Computed values

With DFT (PBE), we obtain for ZrTiO4 (Pc) (on the lattice of HfZrO4) (remark: doubtful) an electron effective mass of 2.16 m_0.

With AM05, we obtain for monoclinic Si₃GeO₈ (C2) an electron effective mass of 0.67 m_0.

With r2SCAN meta-GGA, we obtain for hexagonal HgZnS₂ (P6₃mc) (at 3 GPa) an electron effective mass of 0.11 m_0.

Experimentally, unstrained TiO2 (anatase, I41/amd) has an electron mass of 1 m_e (single crystal). Calculations on TiO2 (P6422) (-3% biaxial strain in the (0001) plane, other dimensions held) with DFT (PBEsol) yield an electron effective mass of 1.21 m_0.

With r²SCAN+D3(BJ), we obtain for trigonal Al₃B₃N₅P (P3m1) an electron effective mass of 0.31 m_0.

With PBE+D3(BJ), we obtain for SnTeO4 (Cmmm) an electron effective mass of 0.42 m_0.

Calculations on monoclinic ScInAl₂N₄ (P2/m) with LAK (remark: doubtful) yield an electron effective mass of 0.62 m_0.

Calculations on tetragonal Ba₂ZrPbO₆ (P4/mmm) with DFT (PBEsol) yield an electron effective mass of 0.20 m_0.

Calculations on YNiSb (F-43m) with DFT (PBE) (remark: doubtful: the gap is so narrow that the bands may be inverted) yield an electron effective mass of 0.78 m_0.

Calculations on NbOCl3 (P42/mnm) (at 3 GPa) with DFT-LDA yield an electron effective mass of 0.93 m_0.

Calculations on a 2D sheet of CrMoO₆ with DFT (PBEsol) yield an electron effective mass of 0.94 m_0.

Calculations on HfZrO4 (I41/a) (+3% biaxial strain in the (001) plane, other dimensions held) with r2SCAN meta-GGA yield an electron effective mass of 0.89 m_0.

With DFT (PBE), we obtain for monoclinic LiSbO₂ (C2/c) an electron effective mass of 0.59 m_0.

Calculations on tetragonal Ba₂ZrTiO₆ (P4/mmm) with DFT-LDA yield an electron effective mass of 0.59 m_0.

Calculations on HfGeSi4N8 (F-43m) with GLLB-SC yield an electron effective mass of 0.30 m_0.

With DFT (PBEsol), we obtain for rhombohedral Sc₂BiFeO₆ (R3) (remark: doubtful) an electron effective mass of 3.50 m_0.

With GFN1-xTB (tight binding), we obtain for SnSi5N8 (Pm) (remark: doubtful) an electron effective mass of 1.20 m_0.

With TPSS, we obtain for tetragonal Sr₂SnTiO₆ (P4/mmm) (remark: doubtful) an electron effective mass of 0.67 m_0.

With DFT (PBEsol), we obtain for tetragonal Sc₄InN₅ (I4/mmm) (+1.5% biaxial strain in the (001) plane, other dimensions held) (remark: doubtful: the gap is so narrow that the bands may be inverted) an electron effective mass of 0.25 m_0.

Calculations on triclinic CuIn₂Se₃Br (P1) (+1% uniaxial strain along [100]) with DFT (PBE) yield an electron effective mass of 0.17 m_0.

Calculations on monoclinic CdHgCl₄ (C2/m) with GLLB-SC yield an electron effective mass of 0.52 m_0.

Calculations on monoclinic LaPb₂TaO₆ (C2/m) (+1.5% biaxial strain in the (001) plane) with DFT (PBE) yield an electron effective mass of 0.35 m_0.

Calculations on cubic NaKO (F4̄3m) with r²SCAN+D3(BJ) yield an electron effective mass of 0.39 m_0.

Calculations on tetragonal Pb₂AlTaO₆ (P4/mmm) (+4.5% shear strain between [001] and [110]) with DFT (PBE) yield an electron effective mass of 0.42 m_0.